Computed values

formula, symmetry, case, method, remark, E_form [eV atom⁻¹]
CdCuZn₂O₄, "P2/m, No. 10", -, SCAN, doubtful: it includes the strain energy of another functional's geometry, -1.16
Ca₂MgSe₃, "Immm, No. 71", -, GGA-PBEsol, -, -1.76
AgCu₂PTe₄, "I4̄2m, No. 121", -, SCAN, doubtful: it includes the strain energy of another functional's geometry, -0.02
CoAgInSb, "P2/m, No. 10", -, r²SCAN, -, 0.17
ScRhGeAl₄, "P4/mmm, No. 123", -, HSE, -, -0.68
ZrTa3Pt2Ge4, P1, P1 order with 44% unlike pairs, GGA-PBEsol, -, -0.47
Ti₂Cu₂GeSiSb₂, "P4̄m2, No. 115", -, r²SCAN, -, -0.28
Ta₃Fe₅, "Cmmm, No. 65", -, PET-OMat-S (machine-learned potential), -, -0.12